Pd2Ni3GeSi3 [No. 38]
functional: PBEsol
Debye temperature from elastic constants: 340.7 K

TiMo3S6Se2 [Pm], neutral Ti-on-Mo antisite (site 3 of 3), 24-atom cell, from the pure elements
functional: rVV10
defect formation enthalpy ΔHf: -0.45 eV

(110)-oriented CoPtCu surface [No. 99], 5.7-Å-thick slab
functional: HSE06
electronic DOS in a window of about ±0.2 eV centered on the Fermi energy: 0.313 states/eV per atom
spin polarisation near the Fermi level: -26.95 %
maximum local spin moment: 2.439 μ_B

(110)-oriented La4PdAg3 surface [No. 123], 13.2-Å-thick slab
functional: PBEsol
surface energy per unit area: 0.84 J m⁻²

(0001)-oriented Ta2W2Mo surface [No. 166], 13.7-Å-thick slab
functional: PBEsol
electronic DOS in a window of about ±0.2 eV centered on the Fermi energy: 0.798 states/eV per atom

YTaN2 [No. 194], Lu at the Y position, site fraction 1/8
functional: PBEsol+SOC
electronic DOS in a window of about ±0.4 eV centered on the Fermi energy: 0.051 states/eV per atom

(100)-oriented Ca2MgSbBi surface [No. 36], 9.4-Å-thick slab
functional: PBEsol
E_vac − E_CBM: 3.46 eV

(110)-oriented CoPtZn2 surface [No. 225], 8.3-Å-thick slab
functional: r2SCAN
electron work function: 4.65 eV

TaFe4Zn [No. 216]
functional: PBEsol+DMFT
largest long-lived d-shell local moment in the paramagnetic state: 0.992 μ_B
instantaneous d-shell moment (maximum over sites): 1.998 μ_B

Zr2MoAu [P4/mmm], (110) surface, 4.8 Å film
functional: PET-OMAD-S (machine-learned potential)
surface energy per unit area: 1.70 J m⁻²

TiNb2Sn [No. 131], Ta at the Nb position, site fraction 1/16
functional: PBEsol
substitutional energy: 0.23 eV

W2CoRuCu3Ni [No. 12]
functional: HSE06
remark: doubtful
G_VRH: 82.27 GPa
E_VRH: 218.0 GPa
polycrystalline Poisson's ratio ν (Hill average): 0.325
longitudinal acoustic velocity (polycrystalline average): 5.050 km/s
polycrystalline transverse sound velocity: 2.571 km/s
Debye temperature from elastic constants: 365.2 K

Mg6Ga5N [No. 167], Al at the Ga position (10-fold site), site fraction 1/10
functional: WC
electronic DOS in a window of about ±0.4 eV centered on the Fermi energy: 0.277 states/eV per atom

Ta2VO6 [No. 162], neutral vacancy on the O sublattice, 27-atom supercell, referenced to the pure elements
functional: r2SCAN+rVV10
remark: doubtful: it includes the strain energy of another functional's geometry
defect formation enthalpy ΔHf: 6.65 eV

Sr2IrO3 [Immm], (100) surface, 3.6 Å film
functional: vdW-DF-cx
electronic DOS in a window of about ±0.2 eV centered on the Fermi energy: 0.280 states/eV per atom

Zr5NbC5 [No. 12]
functional: r2SCAN
shortest interatomic distance: 2.248 angstrom

Y5AuCu4 [No. 123]
functional: HSE06
calculated electronic band gap: 0.00 eV

Mg2B [C2/m], (100) surface, 10.8 Å film
functional: optB86b-vdW
calculated electronic band gap: 0.00 eV

Ti2S3 [No. 163], neutral native Ti interstitial, 40-atom host supercell, Ti-rich regime
functional: r2SCAN-L
remark: doubtful: it includes the strain energy of another functional's geometry
defect formation enthalpy ΔHf: -1.11 eV

CsKZn2Sb2 [C2/m]
functional: r2SCAN
volume per atom: 33.9 Å3/atom

CaNiSi2, slab model of the (11-20) surface, ≈8-Å-thick layer with the outermost Ca substituted by Ba, indices in the ordered crystal's lattice basis
functional: HSE03+SOC
calculated electronic band gap: 0.00 eV

LiC2O2 [C2/m], P substituting for C (site 2 of 2), 1 in 20
functional: PBE0
calculated width of the largest electronic gap close to EF: 2.636 eV
calculated energy gap between occupied and unoccupied states: 2.636 eV
net μ_spin per cell: 1 μ_B
maximum local spin moment: 0.125 μ_B

(100)-oriented ZrMnPt2 surface [No. 119], 7.8-Å-thick slab
functional: HSE06
net magnetic moment μ: 1.16 Bohr magnetons per atom

HfTaGe [No. 139], Zr at the Hf position, x_Zr = 25%
functional: PBEsol
electronic DOS in a window of about ±0.4 eV centered on the Fermi energy: 0.479 states/eV per atom